DFT results

- trigonal C<sub>2</sub>MoTa<sub>3</sub> (P3m1), neutral Mo vacancy (VMo), supercell size: 24 atoms: MS0 D(E) averaged from about 0.4 eV below to about 0.4 eV above E<sub>F</sub> 0.383 states/eV per atom
- Ti6GaSi (P-6m2): r²SCAN D(E) averaged from about 0.4 eV below to about 0.4 eV above E<sub>F</sub> 0.862 states/eV per atom
- orthorhombic Ir<sub>6</sub>MoTa<sub>5</sub> (Amm2), long dopant–dopant distance: r²SCAN+SOC D(E) averaged from about 0.4 eV below to about 0.4 eV above E<sub>F</sub> 0.717 states/eV per atom
- Ba2CuO2ClBr (Fmm2): DFT-LDA D(E) averaged from about 0.4 eV below to about 0.4 eV above E<sub>F</sub> 0.219 states/eV per atom
- cubic AlNb<sub>6</sub>Pt (Pm-3), neutral antisite Pt on the Nb sublattice (PtNb), supercell size: 32 atoms: r²SCAN D(E) averaged from about 0.4 eV below to about 0.4 eV above E<sub>F</sub> 1.005 states/eV per atom
- monoclinic S<sub>2</sub>SnTe<sub>2</sub>W (Cm), As-for-Te substitution (AsTe) (9-fold site), 1/12 substitution: HSE (remark: doubtful: the cells may differ in a second way, such as a distortion that only some of them made, so their differences needn't come from the stated change) D(E) averaged from about 0.4 eV below to about 0.4 eV above E<sub>F</sub> 0.236 states/eV per atom
- orthorhombic In<sub>5</sub>Rh (Pmma), Tl-for-In substitution (TlIn) (site 2 of 4), 1/20 substitution: r²SCAN D(E) averaged from about 0.4 eV below to about 0.4 eV above E<sub>F</sub> 0.340 states/eV per atom
- orthorhombic MoNbS<sub>2</sub>Se<sub>2</sub> (Imm2): HSE06+D3(BJ) D(E) averaged from about 0.4 eV below to about 0.4 eV above E<sub>F</sub> 0.247 states/eV per atom
- Cu<sub>2</sub>Sb<sub>2</sub>Se<sub>5</sub>, neutral Se vacancy (VSe) (next to 2 Cu) in a sheet, supercell size: 36 atoms: r²SCAN D(E) averaged from about 0.4 eV below to about 0.4 eV above E<sub>F</sub> 0.471 states/eV per atom
- Nb2Pt3 (C2/m): r²SCAN+rVV10 D(E) averaged from about 0.4 eV below to about 0.4 eV above E<sub>F</sub> 0.594 states/eV per atom
- WMo8Pt3 (P2/m), neutral Pt vacancy (next to 12 Mo), 24-atom cell: GGA-PBEsol D(E) averaged from about 0.4 eV below to about 0.4 eV above E<sub>F</sub> 0.899 states/eV per atom
- Pt2NiCu2Al7 (Cm): AM05 D(E) averaged from about 0.4 eV below to about 0.4 eV above E<sub>F</sub> 0.415 states/eV per atom
- trigonal CrGeZr (P31m): r²SCAN+rVV10 D(E) averaged from about 0.4 eV below to about 0.4 eV above E<sub>F</sub> 0.531 states/eV per atom, spin polarisation of the electronic states near the Fermi level -15.76 %, largest local spin magnetic moment μ<sub>spin</sub> 2.630 μB
- hexagonal Fe<sub>6</sub>SiSn<sub>2</sub> (P-62m): TASK D(E) averaged from about 0.4 eV below to about 0.4 eV above E<sub>F</sub> 0.646 states/eV per atom, spin polarisation of the electronic states near the Fermi level -46.74 %, largest local spin magnetic moment μ<sub>spin</sub> 2.730 μB
- Zr5AgSn3 (P63/mcm), neutral Ag vacancy, 36-atom cell: r²SCAN D(E) averaged from about 0.4 eV below to about 0.4 eV above E<sub>F</sub> 0.686 states/eV per atom
- CaCu4As2 (R-3m), Hg substituting for Cu (next to 4 As and 6 Cu), 1 in 16: r²SCAN D(E) averaged from about 0.4 eV below to about 0.4 eV above E<sub>F</sub> 0.178 states/eV per atom
- tetragonal PdPt<sub>6</sub>Ru (P4/mmm): HSE D(E) averaged from about 0.4 eV below to about 0.4 eV above E<sub>F</sub> 0.998 states/eV per atom
- BaSrRhGe (R3m), Hf substituting for Sr, 1 in 7: GGA-PBEsol D(E) averaged from about 0.4 eV below to about 0.4 eV above E<sub>F</sub> 0.889 states/eV per atom
- TiAu4 (C2/m), Ge substituting for Au, 1 in 24: r²SCAN+SOC D(E) averaged from about 0.4 eV below to about 0.4 eV above E<sub>F</sub> 0.594 states/eV per atom
- rhombohedral CHf<sub>6</sub>N<sub>5</sub> (R-3): HISS D(E) averaged from about 0.4 eV below to about 0.4 eV above E<sub>F</sub> 0.162 states/eV per atom
- monoclinic As<sub>3</sub>Nb<sub>4</sub>P<sub>3</sub>Ta<sub>2</sub> (Cm), neutral Ta vacancy (VTa) (next to 2 As and 4 P), supercell size: 36 atoms: r²SCAN+SOC D(E) averaged from about 0.4 eV below to about 0.4 eV above E<sub>F</sub> 0.370 states/eV per atom
- cubic FeV<sub>2</sub>W (Fm-3m), neutral antisite W on the Fe sublattice (W<sub>Fe</sub>), supercell size: 32 atoms: BEEF-vdW (remark: doubtful: the average over energy may be far from the value at the Fermi level itself, and can even change the other way) D(E) averaged from about 0.4 eV below to about 0.4 eV above E<sub>F</sub> 0.777 states/eV per atom
- φ-AgIn2 (I4/mcm), Hf substituting for In, 1 in 16: HSE D(E) averaged from about 0.4 eV below to about 0.4 eV above E<sub>F</sub> 0.365 states/eV per atom
- Heusler Co<sub>2</sub>GeMn, As-for-Co substitution (AsCo), 6.25% As doping: DFT-LDA D(E) averaged from about 0.4 eV below to about 0.4 eV above E<sub>F</sub> 0.606 states/eV per atom, spin polarisation of the electronic states near the Fermi level 5.03 %, net μ<sub>spin</sub> per cell 40.2 μB, largest local spin magnetic moment μ<sub>spin</sub> 2.994 μB
- trigonal NbS<sub>8</sub>Sn<sub>3</sub> (P3m1), I-for-S substitution (IS) (site 3 of 8), 1/24 substitution: HSE06+D3(BJ) D(E) averaged from about 0.4 eV below to about 0.4 eV above E<sub>F</sub> 0.228 states/eV per atom
- trigonal MnTe<sub>2</sub> (manganese ditelluride) (P-3m1), Fe-for-Mn substitution (FeMn), 1/9 substitution: DFT-LDA D(E) averaged from about 0.4 eV below to about 0.4 eV above E<sub>F</sub> 0.763 states/eV per atom, spin polarisation of the electronic states near the Fermi level -17.48 %, net μ<sub>spin</sub> per cell 25.71 μB, largest local spin magnetic moment μ<sub>spin</sub> 3.211 μB
- tetragonal Al<sub>2</sub>Ni<sub>4</sub>TiZr (P4/mmm): GGA-PBEsol D(E) averaged from about 0.4 eV below to about 0.4 eV above E<sub>F</sub> 0.728 states/eV per atom
- orthorhombic GeLa<sub>2</sub>Rh (Amm2), neutral B interstitial defect (B<sub>i</sub>), supercell size: 24 atoms: HSE D(E) averaged from about 0.4 eV below to about 0.4 eV above E<sub>F</sub> 0.537 states/eV per atom
- trigonal AlMoNTi (P-3m1), C-for-N substitution (CN) (next to 6 Mo), 1/8 substitution: r²SCAN+SOC D(E) averaged from about 0.4 eV below to about 0.4 eV above E<sub>F</sub> 0.541 states/eV per atom
- tetragonal Se<sub>4</sub>Ti<sub>5</sub> (I4/m), Ru-for-Ti substitution (RuTi) (7-fold site), 1/15 substitution: HSE D(E) averaged from about 0.4 eV below to about 0.4 eV above E<sub>F</sub> 0.461 states/eV per atom
- trigonal AlCNbW (P-3m1), neutral C vacancy (VC) (next to 6 W), supercell size: 32 atoms: GGA-PBEsol D(E) averaged from about 0.4 eV below to about 0.4 eV above E<sub>F</sub> 0.365 states/eV per atom
- hexagonal AgAu<sub>3</sub>Pd<sub>3</sub> (P6<sub>3</sub>/m), neutral antisite Au on the Pd sublattice (AuPd), supercell size: 28 atoms: r²SCAN (remark: doubtful: the average over energy may be far from the value at the Fermi level itself, and can even change the other way) D(E) averaged from about 0.4 eV below to about 0.4 eV above E<sub>F</sub> 0.501 states/eV per atom